Computed values

Task: estimate the GGA-PBEsol result for tetragonal PdTaTiHf [P4mm] (remark: without LO-TO splitting).
Answer: highest-frequency Γ mode without LO–TO splitting 245 cm⁻¹

Task: estimate the GGA-PBEsol result for cubic PdYLiSi [F-43m].
Answer: wavenumber of the lowest-lying optical phonon at the Brillouin zone centre (negative if imaginary) 160.1 cm⁻¹

Q: What does r2SCAN-L give for tetragonal MgRb2H4 [I4/mmm]?
A: The volume per atom is 16.9 Å^3/atom.

Q: What does rVV10 give for monoclinic W3Te5S [Cm]?
A: The volume per atom is 25.6 Å^3/atom.

Q: What does DFT-LDA give for tetragonal Al3AgAs2Se2 [P-4m2]?
A: The conduction-band effective mass is 0.12 m_e.

Task: estimate the HSE result for trigonal Ga2YLaGe2 [P-3m1] (remark: doubtful: the cell's symmetry or starting geometry may have kept it from a lower structure).
Answer: D(E) averaged from about 0.2 eV below to about 0.2 eV above EF 0.182 states/eV per atom

Task: estimate the GGA-PBEsol result for tetragonal Ca2TeH2 [I4/mmm].
Answer: wavenumber of the lowest-lying optical phonon at the Brillouin zone centre (negative if imaginary) 115.0 cm⁻¹

Q: What does GGA-PBEsol give for triclinic ordered BeZn0.5Cd1.5Te3 [P1]?
A: The theoretical band gap is 1.46 eV.

Task: estimate the r2SCAN+D3(BJ) result for monoclinic gallium niobate [C2/m] (remark: doubtful: it includes the strain energy of another functional's geometry).
Answer: formation enthalpy -2.57 eV atom⁻¹

Task: estimate the rev-vdW-DF2 result for tetragonal barium plumbate (remark: doubtful: the gap is so narrow that the bands may be crossed or inverted).
Answer: theoretical band gap 0.04 eV

Task: estimate the HSE result for rhombohedral ordered CdS0.25Se0.25Te0.5 [R3m] (ε_biax = +1% in the (0001) plane, all other strains zero).
Answer: theoretical band gap 0.92 eV

Q: What does GGA-PBEsol give for rhombohedral Zn7S2Se3Te2 [R3m]?
A: The formation enthalpy is -0.59 eV atom⁻¹.

Task: estimate the HSE result for monoclinic AlGaSSe2 [Cc] (-4.5% (001) biaxial strain).
Answer: theoretical minimum direct energy gap 3.192 eV, energy difference ΔE with respect to the unstrained lattice 28.32 meV/atom and average in-plane normal stress (+ tensile, − compressive) -4.709 GPa

Task: estimate the r²SCAN result for trigonal Mg3STe2 [P-3m1] (-1% (10-10) biaxial strain).
Answer: energy difference ΔE with respect to the unstrained lattice 1.721 meV/atom and average in-plane normal stress (+ tensile, − compressive) -1.205 GPa

Task: estimate the DD-RSH-CAM result for GaSnO3 [P-31m].
Answer: theoretical minimum direct energy gap 3.744 eV

Q: What does HSE give for Rb2PtSe2 [Immm]?
A: The volume per atom is 29.8 Å^3/atom.

Task: estimate the GGA-PBEsol result for orthorhombic ordered Ba0.5Sr0.5Al2S2Se2 [C222] (at 2 GPa).
Answer: wavenumber of the lowest-lying optical phonon at the Brillouin zone centre (negative if imaginary) 33.95 cm⁻¹, mean high-frequency relative permittivity 5.359 and direction-averaged n(0) 2.315

Q: What does HSE give for cristobalite-type germanium oxide [P41212]?
A: The theoretical band gap is 5.47 eV.
Experiment gives GeO2 (rutile, P42/mnm) an optical gap of 5.35 eV (direct-allowed transition).

Task: estimate the r2SCAN+SOC result for tetragonal CuLiAuPSe4 [I-4] (uniaxial [001] strain of +0.5%).
Answer: energy difference ΔE with respect to the unstrained lattice 0.052 meV/atom and uniaxial stress (tension positive) 0.147 GPa

Task: estimate the HSE result for tetragonal AuNiSr2N [P4/mmm] (remark: doubtful: it includes the strain energy of another functional's geometry).
Answer: formation enthalpy -0.52 eV atom⁻¹

Q: What does GGA-PBEsol give for orthorhombic CuMoCa2N2 [Pmmm] (remark: doubtful: it relaxed to a cell whose proportions differ from the given one's by over 8%)?
A: The bulk modulus K is 100 GPa.

Task: estimate the GGA-PBEsol result for orthorhombic AgLi2Cl3 [Immm].
Answer: direction-averaged hole mass mh (harmonic mean) 1.215 m_e

Q: What does MACE-MPA-0 (machine-learned potential) give for tetragonal GaAcCaO4 [I4mm]?
A: The bulk modulus K is 131 GPa.

Task: estimate the PET-OMat-S (machine-learned potential) result for tetragonal TcKRb2O4 [I-4] (at 2.5 GPa).
Answer: volume per atom 19.5 Å^3/atom